Within DFT (PBE), HfGeSi₄N₈ (space group No. 6) (remark: doubtful: the cell and its end members may not have kept one structure) is found to have an energy of mixing from GeSi2N4 and HfSi2N4 in the Pm structure of 20.62 meV/atom.